Computed values

SiH$_2$(OH)–Ge(GeH$_3$)$_3$ molecule in water, before reaction begins at the bond denoted by the dash by B3LYP-D4/C-PCM -> Si–Ge_LG distance (LG: leaving group) 2.387 angstrom
monoclinic HfO2 in P21/c, interstitial Ru, charge +2, spin 1, about Ci symmetry, nucleus: Hf with 7 O at 2.05 to 2.24 Å and 1 Ru at 2.56 Å, 2.56 Å from the atom with the most spin, mean of 2 alike by HSE06 (remark: hardly checked against measurements for such a metal; the ground state is unsure; the isotropic part lacks core polarization) -> smallest-magnitude principal value of the ¹⁷⁷Hf hyperfine tensor -2.51 MHz, ¹⁷⁷Hf principal hyperfine coupling constant (middle by magnitude) -2.96 MHz, ¹⁷⁷Hf principal hyperfine coupling constant (largest in magnitude) -3.39 MHz
aqueous cleavage of the Al-O bond of [Al(OH)3-OSi(OH)3]⁻ (a cluster model of a silicate of Al) by H2O2 (keeping its O-O bond), 1 M etchant, 3 more waters treated explicitly, bond from the metal to the incoming group forms first by PBE0-D3(BJ)/SMD//B3LYP-D4 (remark: this method missed its lab check; the metal has fewer neighbors than in many solids, so may react far more easily than its film; the metal may hold too few waters; ωB97M-V's barriers on metals are below measured ones; forms with a further bridge, which can be much lower, were left out) -> maximum Gibbs energy rise from the reactants or any minimum to a later transition state at 25 °C 73.5 kJ/mol, log10 k (Eyring, per bond, k in s⁻¹, 25 °C, 1 M etchant) -0.1
brookite TiO$_2$ alloyed with Sn on the Ti sublattice (3 Sn per 8 formula units), one special quasirandom structure, stress-free by HSE06 on r2SCAN+rVV10 geometries (remark: the same calculation in r2SCAN+rVV10 missed its lab check; these methods wrongly put other TiO2 phases below rutile; the brookite cell's phonons weren't tested) -> ΔE vs. rutile 27.4 meV per formula unit
silicon-rich amorphous SiN:H network in which H makes up 13% of the atoms (Si$_{52}$N$_{56}$H$_{16}$ cell), reaction Si-Si + HF → Si-F + H-Si of one molecule with one Si-Si bond, for one 2.41 Å bond taken as typical, with Si (coordinated to 3 N and 1 Si, at 107°, 110° and 111° to the bond) displaced from the attacked Si (coordinated to 1 H, 2 N and 1 Si) by r2SCAN+rVV10 (remark: the glass is a bond-switching model) -> theoretical supercell bandgap at the Γ point prior to insertion of the molecule 2.65 eV, theoretical E$_g$(Γ) of the cell in the reactant complex 2.64 eV, theoretical transition-state band gap at Γ 2.62 eV, theoretical cell bandgap at the Γ point after the reaction 2.60 eV
SiH$_4$ adsorbed on the clean α-MoO$_3$(010) surface, coverage 0.77 per nm², reacted: split into SiH2 (on O) and H2 (unbound), 2 Si-H bonds opened and 1 H-H bond formed by HSE06-D3//r2SCAN+rVV10 (remark: not checked against measurements; electrons probably enter the slab's conduction band, so it's sensitive to the cell and method; other products may be lower) -> ΔE$_{ads}$, reactive, from the gas phase (exothermic < 0) -1.95 eV
the gas-phase abstraction Ru(PhEt)(chd) + H → Ru(cyclo[C(CHCH3)CHCHCHCHCH])(chd) + H2, PhEt: ethylbenzene, chd: 1,3-cyclohexadiene by PBE0-D3(BJ)//ωB97X-D3(BJ) (remark: the same calculation in ωB97M-V missed its lab check on transition metals' reaction enthalpies) -> molar reaction enthalpy Δ$_r$H at T = 298 K -56.4 kJ/mol
aqueous conversion of [In(C3H5O3)(H2O)4]²⁺ (octahedral, singlet, ligand bound by 1 alcohol OH and 1 carboxyl O, protonated at coordinated alcohol O) to [In(C3H5O3)(H2O)6]²⁺ (capped trigonal prismatic, singlet, ligand bound by 1 carboxyl O, protonated at alcohol O), balanced by liquid water; ligand, in any protonation state: L-lactate by PBE0-D3(BJ)/SMD//B3LYP-D4 with no outer waters (remark: not checked against measurements) -> standard Gibbs energy difference (products − reactants) at 25 °C 35.2 kJ/mol
Pt substituting for Mo in free-standing monolayer 2H-MoSe$_2$ by dielectric-dependent range-separated hybrid r2SCAN (remark: such values missed their lab check) -> ε(+/2+) − E$_v$ -0.12 eV, E$_c$ − ε(+/2+) 2.55 eV, ε(+2/+1) − E$_{vac}$ -6.10 eV, ε(0/+) − E$_v$ 0.60 eV, E$_c$ − ε(0/+) 1.83 eV, ε(+1/0) − E$_{vac}$ -5.38 eV
*CH$_3$N → *CH$_3$ + *N on the Al/Rh-terminated RhAl(110) facet by harmonic transition-state theory on r2SCAN+rVV10//rev-vdW-DF2 (remark: the same calculation in rev-vdW-DF2 missed its lab check on barriers) -> log10 of the forward rate constant in s⁻¹ at 200 °C -7.5, log10 of the forward rate constant in s⁻¹ at 300 °C -3.9, log10 of the forward rate constant in s⁻¹ at 400 °C -1.4, 300 °C reverse rate constant per site at unit coverages, log10(k/s⁻¹) 0.5
CNH* → CN* + H* on the Ni/Si-terminated NiSi(010) surface (lattice parameters b < a < c) by harmonic transition-state theory on optB88-vdW//rev-vdW-DF2 (remark: the same calculation in rev-vdW-DF2 missed its lab check on barriers) -> log10 of the forward rate constant in s⁻¹ at 200 °C 5.3, log10 of the forward rate constant in s⁻¹ at 300 °C 6.7, log10 of the forward rate constant in s⁻¹ at 400 °C 7.7, 300 °C reverse rate constant per site at unit coverages, log10(k/s⁻¹) 3.8
clean TiN (100) facet, reaction [C6H5S]* + Ru(EtCp)2 → EtCp* + [C6H5S]Ru(EtCp) (Ru(EtCp)2 = bis(ethylcyclopentadienyl)ruthenium) at a full inhibitor layer of benzenethiol (bound by PhSH → C6H5S* + ½ H2; 2.8 per nm²), 1.78 nm² supercell, gas pressure 10 Pa by transition-state theory on rev-vdW-DF2//r2SCAN+rVV10 (remark: not checked against measurements; from a constrained structure, not a true saddle; the constraint may raise the top; the products lie above the transition state; with estimated vibrations) -> Arrhenius activation energy of the reaction from the adsorbed state at 250 °C 2.69 eV, base-10 logarithm of the unimolecular rate constant from the adsorbed state in s⁻¹ at 250 °C -12.4, log10 of the reaction probability at 250 °C -25.9
splitting of a free MoF$_2$(OH) molecule into neutral MoF(OH) and F fragments by ωB97M-V//ωB97X-D3(BJ) (remark: not checked against measurements) -> dissociation energy at 0 K 5.51 eV
amorphous SiO$_2$ with 4.1×10¹⁴ OH/cm², bis(ethylcyclopentadienyl)ruthenium adsorbed on a full inhibitor layer of acetylacetone (enol) (bound by Hacac → C5H7O2* + H*; 0.7 per nm²), 1.45 nm² surface unit cell by transition-state theory on r2SCAN+rVV10 (remark: not checked against measurements; one patch of a glass that a learned potential made; the slab has a lower form; with estimated vibrations) -> Arrhenius activation energy of molecular desorption at 250 °C 0.94 eV, log10 of the desorption prefactor of the molecularly adsorbed species in s⁻¹ at 250 °C 18.2, common logarithm of k$_{des}$ in s⁻¹ for the molecularly adsorbed species leaving intact at 150 °C 7.0, common logarithm of k$_{des}$ in s⁻¹ for the molecularly adsorbed species leaving intact at 250 °C 9.2, common logarithm of k$_{des}$ in s⁻¹ for the molecularly adsorbed species leaving intact at 350 °C 10.6
ordered Sc$_{0.125}$Al$_{0.875}$N in Cm, no. 8, C atom occupying an Al lattice site (CAl), ordered-alloy cell, site 2a, N coordination number 4, mean interatomic distance to these N atoms 1.91 Å by HSE06 -> C–N nearest-neighbour bond length for charge +1 1.39 angstrom, displacement of C from the lattice site in charge state +1 0.65 angstrom, C–N nearest-neighbour bond length for charge -1 1.36 angstrom, displacement of C from the lattice site in charge state -1 1.27 angstrom, C–N nearest-neighbour bond length for charge -2 1.44 angstrom, displacement of C from the lattice site in charge state -2 1.15 angstrom
acac_ad + HCOOH_ad → Hacac_ad + HCOO_ad on the (321) surface of Mo, Hacac: acetylacetone (enol), acac: acetylacetonate by harmonic transition-state theory on r2SCAN+rVV10//rev-vdW-DF2 (remark: the same calculation in rev-vdW-DF2 missed its lab check on barriers; the barrier may be too low, as DFT didn't follow the whole path) -> base-10 logarithm of the per-site forward rate constant in s⁻¹ at 200 °C and unit coverages 2.0, base-10 logarithm of the per-site forward rate constant in s⁻¹ at 300 °C and unit coverages 3.6, base-10 logarithm of the per-site forward rate constant in s⁻¹ at 400 °C and unit coverages 4.8, 300 °C reverse rate constant per site at unit coverages, log10(k/s⁻¹) 2.2
amorphous In-Ga-Zn oxide (In:Ga:Zn = 1:2:1), O atom (bonded to 3 Ga; 3.34 Å from the defect) at an O vacancy (charge 0; the missing O was bonded to 1 In, 2 Ga and 1 Zn; nearest metals Ga at 1.6 Å, In at 1.7 Å, Ga at 2.5 Å, Zn at 2.6 Å and In at 3.8 Å) by r2SCAN (remark: not checked against measurements; a learned potential made the glass; with the core hole its sign may differ) -> initial-state O 1s binding energy relative to the average for oxygen in the defect-free film -0.24 eV, initial-state O 1s core-level binding energy shift relative to the same atom in the defect-free structure -0.26 eV
1T-TiS$_2$ monolayer, free-standing, with adjacent upper-face and lower-face S vacancies at minimum separation and one Co atom by RPBE on r2SCAN+rVV10 geometries (remark: the same calculation in r2SCAN+rVV10 missed its lab check; includes a lasting relaxation of the sheet; the empty opening is metastable) -> maximum binding energy over all sites, relative to the free atom (positive = bound) 3.93 eV, energy at the penetration transition state, referenced to the free atom -2.37 eV, most favourable site energy, adatom on the perfect sheet taken as zero -0.21 eV, energy difference between the penetration transition state and an adatom on the pristine sheet, positive if the transition state is higher 1.35 eV
isolated neutral Be–Pt diatomic system, b = 0 trajectory on the lowest electronic state found, as a function of relative translational energy by scalar-relativistic PBE0 (remark: not checked against measurements) -> classical turning point at 300 eV 0.588 angstrom, classical turning point at 1000 eV 0.3937 angstrom, classical turning point at 3000 eV 0.2522 angstrom
Cu(111) (clean surface), surface Cu atom (bonded to 9 Cu, and to N of the adsorbate; 0.3 Å above the adsorbate-free surface's top heavy atom) beside intact adsorbed SiMe3(NMe2), adsorbed at an areal density of 1.14/nm² by r2SCAN+rVV10 -> length of the shortest copper–copper bond 2.53 angstrom, largest bonded Cu–Cu distance 2.68 angstrom, copper–nitrogen bond distance to the adsorbate 2.32 angstrom
solid Ti(C5H5)2(CH3Se)2 (CH3Se has SMILES C[Se-]), molecules packed in space group P41212, Z(primitive) = 4 by rev-vdW-DF2 (remark: this method missed its lab check on differences between like compounds; this functional's sublimation energies depend on the pseudopotentials) -> magnitude of the static lattice energy (vibrations neglected) 125.5 kJ/mol, heat of sublimation at 298 K 121.1 kJ/mol, intermolecular cohesive energy (molecules fixed in their crystal conformation) 128.6 kJ/mol, molecular relaxation energy (gas-phase minimum minus isolated molecule at its crystal geometry) -3.1 kJ/mol
Rh(CH$_2$CHCH$_2$)(CO)$_2$(a) → Rh(CH$_2$CHCH)(CO)$_2$(a) + H(a) on the Rh(211) facet by r2SCAN+rVV10//rev-vdW-DF2 (remark: this method puts whole depositions too far uphill; the slab's lower magnetic state isn't used) -> reaction energy relative to isolated adsorbed species, without coadsorbate interactions -0.14 eV
B1 P1 in F-43m, no. 216, Al substituting for B at the (111) coherent twin boundary, rotation twin, q = 0 by PBEsol on rescaled r2SCAN geometries (VASP) (remark: not checked against measurements) -> E$_{seg}$ at the site nearest the fault plane, negative for binding -0.091 eV, segregation energy at the lowest-energy site near the fault (negative = bound) -0.103 eV
TaC in Fm-3m, Li on Ta's site, rich limits set by the pure elements or spontaneous vacancies, ignoring other compounds by RPBE on r2SCAN geometries (remark: not checked against measurements; may not be converged with the cell's size) -> Li impurity formation energy in the Ta-rich limit, referenced to bulk Li 0.48 eV, Li impurity formation energy in the C-rich limit, referenced to bulk Li 0.07 eV